Calculated properties

crystal	symmetry	system	functional	remark	result
AgVAsO6	C2/c, No. 15	-	r2SCAN meta-GGA	without LO-TO splitting	highest-frequency Γ mode without LO–TO splitting 735 cm^-1
GdCuO3	Pnma, No. 62	temp. 600 K	r2SCAN meta-GGA	-	median group velocity of heat-carrying phonons along the direction of highest thermal conductivity 2.4 km/s; median phonon lifetime (heat-carrying modes, κ_max direction) 5.7 ps
PtP2S6	C2, No. 5	temp. 300 K	r²SCAN+rVV10	-	median mean free path (MFP) of heat-conducting phonons 130 nm; thermal-conductivity-weighted median phonon group velocity 3.1 km/s; median relaxation time of heat-carrying phonons 40 ps
TbMgCo4	F-43m, No. 216	-	DFT (PBEsol)	-	current-weighted average electron MFP ⟨ℓ⟩ at 300 K 18 nm; current spin polarization (majority spin positive) 82 %
Ca3Al3SbSi2O14	P321, No. 150	conduction electrons	HSE06 + spin-orbit coupling	-	thermoelectric power (TEP) at 900 K with doping of 1e+18 per cubic centimetre -547 uV/K; thermoelectric power (TEP) at 900 K with doping of 1e+19 per cubic centimetre -350 uV/K; thermoelectric power (TEP) at 900 K with doping of 1e+20 per cubic centimetre -166 uV/K
CaMnSnO4	Imma, No. 74	-	r²SCAN+U and HSE06	-	static dielectric constant ε0 10.1
Ca2ZnAsN	P21/m	-	r²SCAN + spin-orbit coupling	The undoped crystal's own electrons and holes change the coefficient by 10 μV/K or more up to 10¹⁸ per cm³ at 900 K, and the second set's often at heavier doping and lower temperature too. Those values hang on the gap, and on giving electrons and holes the same relaxation time. r2SCAN usually makes a gap too narrow. HSE06 gives these bands a gap of 1.45 eV	intrinsic carrier concentration at 600 K 5.4e+15 per cm³; intrinsic carrier concentration at 900 K 2.9e+17 per cm³
Sc2HfAl9	P4/mmm, No. 123	-	PBEsol + spin-orbit coupling	-	plasma frequency ωp 5.4 eV; Fermi-surface rms of the electron group velocity 0.73 ×10⁶ m/s; logarithmic moment ωln of the Eliashberg function 25 meV; Allen–Dynes root-mean-square phonon frequency ω2 29 meV; EPC constant λ × second moment of the phonon energy ⟨ω²⟩ 220 meV²; phonon energy ħω where cumulative λ(ω) reaches λ/2 30 meV
Ag2Bi2PdO6	C2/m, No. 12	-	r2SCAN meta-GGA	has imaginary modes	phonon ω_min (imaginary modes negative) -137 cm^-1; max. phonon frequency 591 cm^-1; zone-center wavenumber νLO of the highest longitudinal mode 585 cm^-1
Sr2BiRuO6	P21/c, No. 14	-	r2SCAN meta-GGA	-	root-mean-square displacement of ruthenium atoms along a at 298 K 0.060 angstrom; b-axis RMS displacement of Ru at 298 K 0.058 angstrom; Ru c-axis RMS displacement at 298 K 0.061 angstrom; root-mean-square displacement of oxygen atoms along a at 298 K 0.103 angstrom; b-axis RMS displacement of O at 298 K 0.104 angstrom; O c-axis RMS displacement at 298 K 0.107 angstrom
MgGaAlTe4	I-4	at 300 K	r²SCAN+rVV10	-	phonon frequency below which 50% of the heat is carried for a grain size of 100 nm 40 cm^-1; phonon frequency below which 90% of the heat is carried for a grain size of 100 nm 77 cm^-1
ScAl3N4	Cm, No. 8	-	r2SCAN meta-GGA	-	percent expansion of the a axis for 1% volume expansion 0.40; percent change in lattice parameter b per 1% change in volume 0.29; linear strain along c (%) per 1% increase in volume 0.25